DFT results

Calculations on a neutral Cs-on-K antisite in CsKZnSn (Amm2) (32-atom cell) with DD-PBE0 yield a calculated widest gap in the density of states around E_F of 0.874 eV and a calculated occupied-unoccupied gap of 0.874 eV.
Calculations on Fe substituting for In in Ti3InN (Pm-3m) (1 in 8) with PET-OMat-S (machine-learned potential) yield a substitution energy of 0.12 eV.